First-principles data

formula & space group & system & theory & remark & result & experiment \\
\hline
rhombohedral AlGaSSe$_2$ & R3m & - & PET-OMat-S+D3(BJ) (machine-learned potential) & without LO-TO splitting & maximum zone-center phonon frequency (no LO-TO splitting) 405 cm-1 & - \\
orthorhombic PdIn$_3$ & Cmcm & - & PET-OMat-S (machine-learned potential) & without LO-TO splitting & maximum zone-center phonon frequency (no LO-TO splitting) 187 cm-1 & - \\
monoclinic Ca$_2$O$_2$Cl$_3$ & C2/m & - & HSE06 & - & volume 23.2 Å³/atom & - \\
trigonal InSnS$_3$ & P$\bar{3}$1m & on the lattice of InGeS3 & GW (G₀W₀@HSE06) & - & theoretical smallest direct gap 2.221 eV & - \\
tetragonal K$_3$VO$_4$ & I$\bar{4}$2m & -1% biaxial strain in the (001) plane & r²SCAN & - & lowest optical phonon frequency at Γ (imaginary shown as negative) 55.31 cm-1; orientationally averaged electronic relative permittivity ε$_r$,∞ 2.485; directionally averaged long-wavelength refractive index 1.577; optical anisotropy Δn (n$_e$ − n$_o$) 0.004 & - \\
orthorhombic IrCu$_3$ & Pmm2 & - & optB88-vdW & - & density of states within about 0.2 eV of the Fermi energy 0.685 states/eV per atom & - \\
orthorhombic SrSnAs & Cmcm & - & PBEsol & - & volume 28.3 Å³/atom & - \\
tetragonal AgHg$_2$InSe$_4$ & I$\bar{4}$2m & - & HSE06 & - & volume 28.9 Å³/atom & - \\
orthorhombic Rb$_2$LiBi & Cmcm & -2% biaxial strain in the (001) plane & r²SCAN & - & volume 40.5 Å³/atom & - \\
tetragonal Ag$_2$Pt$_5$ & I4/mmm & - & r²SCAN & - & lowest optical phonon frequency at Γ (imaginary shown as negative) 39.32 cm-1 & - \\
rhombohedral PtAu & R$\bar{3}$m & - & MACE-MPA-0 (machine-learned potential) & - & lowest optical phonon frequency at Γ (imaginary shown as negative) 60.56 cm-1 & - \\
rhombohedral Sc$_3$InAlN$_5$ & R3m & - & PBEsol & - & hole conductivity effective mass (directional harmonic mean) 0.638 m_e; shear modulus (VRH average) 131.0 GPa; Hill Young's modulus E$_H$ 326.1 GPa; c$_{11}$ 413.4 GPa; c$_{12}$ 128.5 GPa & - \\
monoclinic GaBrI$_2$ & C2/m & - & r²SCAN+D3(BJ) & - & theoretical smallest direct gap 2.855 eV & - \\
orthorhombic ScAlRh$_2$ & Immm & - & SevenNet-l3i5 (machine-learned potential) & - & highest phonon frequency at q = 0 for the cell used in the calculation 305.1 cm-1 & - \\
rhombohedral PtSe$_2$ & R$\bar{3}$m & - & r²SCAN+rVV10 & without LO-TO splitting & maximum zone-center phonon frequency (no LO-TO splitting) 230 cm-1 & - \\
tetragonal Nb$_2$Pd & I4/mcm & on the lattice of Nb2Ni & r²SCAN & - & density of states within about 0.2 eV of the Fermi energy 0.964 states/eV per atom & - \\
monoclinic SrPbCdO$_2$ICl & Cm & - & r²SCAN+rVV10 & - & theoretical energy gap 3.15 eV & - \\
GeSi3 & P-4m2 & -1.5% biaxial strain in the (001) plane & PBEsol & - & lowest optical phonon frequency at Γ (imaginary shown as negative) 111.2 cm-1; mean phonon thermal conductivity κ$_{ph}$ at a temperature of 300 K 73.17 W/mK; 300 K lattice thermal conductivity (LTC) transverse to the c axis 74.91 W/mK; c-axis component of the lattice thermal conductivity tensor at 300 K 69.70 W/mK; average κ$_L$ at 300 K (isotopically pure) 80.73 W/mK & Si0.75Ge0.25 (alloy, amorphous): thermal conductivity 0.76 W/(m K) (film, differential 3-omega), thermal conductivity 0.76 W/(m K) (298 K, cross-plane, sputtered film), thermal conductivity 0.76 W/(m K) (298 K, sputtered film, out-of-plane) \\
monoclinic In$_6$P$_4$SbAs & Cm & - & HSE06 & - & volume 27.6 Å³/atom & - \\
tetragonal Ta$_3$RhPt$_2$ & P4/mmm & - & PBEsol & without LO-TO splitting & maximum zone-center phonon frequency (no LO-TO splitting) 210 cm-1 & - \\
MgZnO2 & R3m & - & PET-OMat-S+D3(BJ) (machine-learned potential) & - & volume 12.0 Å³/atom & - \\
tetragonal MnFe$_2$ZnN & P4/mmm & -1% biaxial strain in the (110) plane & HSE06 & - & theoretical energy gap 0.00 eV & - \\
monoclinic Zr$_2$S$_3$Se & C2/m & - & r²SCAN+D3(BJ)-ATM & - & E$_{form}$ -1.80 eV atom⁻¹ & - \\
monoclinic Y$_2$InSc$_3$O$_6$ & C2/m & - & LDA & - & theoretical energy gap 0.00 eV & - \\
monoclinic La$_6$Sb$_3$Se$_2$S & C2/m & - & PBEsol & - & lowest optical phonon frequency at Γ (imaginary shown as negative) 56.64 cm-1 & - \\
rhombohedral AuTaO$_3$ & R$\bar{3}$c & - & SevenNet-l3i5+D3(BJ) (machine-learned potential) & - & E$_{form}$ -1.71 eV atom⁻¹ & - \\
tetragonal CaPt$_3$Si & I4mm & - & HSE06 & - & lowest optical phonon frequency at Γ (imaginary shown as negative) 96.75 cm-1 & - \\
orthorhombic Hf$_3$GeO$_8$ & Pmmm & - & HSE06 & - & theoretical energy gap 3.30 eV & - \\
orthorhombic HfTaNb$_2$C$_4$ & Cmmm & - & HSE06 & - & E$_{form}$ -0.82 eV atom⁻¹ & - \\
monoclinic Na$_2$YBiTe$_4$ & P2/m & - & GW (G₀W₀@r²SCAN) & - & theoretical smallest direct gap 2.346 eV & - \\
monoclinic IrSnTe$_4$ & C2/m & +1.5% uniaxial strain along [001] & PBEsol & without LO-TO splitting & maximum zone-center phonon frequency (no LO-TO splitting) 169 cm-1 & - \\
tetragonal LaPO$_4$ & I4$_1$/a & - & r²SCAN & - & lowest optical phonon frequency at Γ (imaginary shown as negative) 98.25 cm-1; orientationally averaged electronic relative permittivity ε$_r$,∞ 3.500; directionally averaged long-wavelength refractive index 1.871; optical anisotropy Δn (n$_e$ − n$_o$) -0.001 & LaPO4 (monazite, P21/c): refractive index 1.84 (at 589 nm, greatest principal value) \\